DFT results

| Compound | Space group | Case | Functional | Result | observed |
|---|---|---|---|---|---|
| BePt2 | Pnma | - | r2SCAN | net magnetization 0.0 μ_B/atom | - |
| KSCN (potassium thiocyanate) | Ima2 | - | r2SCAN | crystal density 1.84 g/cm³; energy relative to the most stable decomposition products 55 meV atom⁻¹; E_coh 4.56 eV atom⁻¹ | KSCN (orthorhombic, Pbcm): density 1.886 g/cm³ (287 K) |
| Hg5CsCl11 | C2/m | - | r2SCAN+rVV10 | highest Γ-point phonon frequency without LO–TO splitting 350 cm-1; position of the strongest Raman peak between 120 and 400 cm⁻¹ 286 cm-1; dS/dΩ of the strongest Raman line within 120–400 cm⁻¹ 763.9 10⁻⁹ per cm and steradian; total Raman dS/dΩ (non-LO modes, 120–400 cm⁻¹) 984.7 10⁻⁹ per cm and steradian; area of the most intense Raman band in the 120–400 cm⁻¹ range as a percentage of the full-spectrum area 50 % | - |
| Li2UO4 (lithium uranate) | Pbam | temperature: 300 | Boltzmann equation in PET-OMat, on a structure that the potential relaxed and DFT didn't | relative weight of the Wigner coherence term in κ_lat at 300 K (BTE with an ML interatomic potential) 4 %; Γ_4ph/Γ_total of heat-carrying modes (300 K, BTE, ML potential) 4 %; phonon mean free path at 50% cumulative lattice thermal conductivity at 300 K (BTE, machine-learning potential) 35.4 nm | - |
| KBr2Cl | P4/mmm | - | r2SCAN, of the electrons alone, at long wavelengths | birefringence 1.086; real part of the refractive index 1.879 | - |
| NaZnSiO3(OH) | P212121 | - | r2SCAN | net magnetization 0.0 μ_B/atom | - |
| NiTl2SiS4 | I4/mcm | - | r2SCAN+rVV10 | ΔEf -0.6 eV atom⁻¹ | - |
| FeRbSe2 | Immm | - | r2SCAN+rVV10 | V/N 29 Å³/atom | - |
| HfK4Te3Cl2 | C2/m | - | r2SCAN+rVV10 | ΔEf -1.6 eV atom⁻¹ | - |
| Cs2KAsO4 | Imm2 | - | r2SCAN | theoretical direct gap Eg^dir 3.62 eV | - |
| tetragonal AgCsCl2 | - | - | r2SCAN | r2SCAN electronic dielectric constant 2.98 | - |
| Bi4Rh5Dy4 | P-43m | - | r2SCAN | V/N 23 Å³/atom | - |